Within DD-PBE0 on HSE06 geometries, Cd incorporated on the Hf sublattice (CdHf) in monoclinic hafnium oxide [P21/c, #14] (charge -1, spin 1/2, about C1 symmetry, nucleus: Hf with 7 O at 1.98 to 2.31 Å, 4.69 Å from the atom with the most spin) (remark: this charge is never the stable one; the isotropic part lacks core polarization) is found to have an A_iso(¹⁷⁷Hf) of 8.65 MHz and a ¹⁷⁷Hf dipolar HFC A_dip (A∥ = A_iso + 2A_dip) of 1.22 MHz.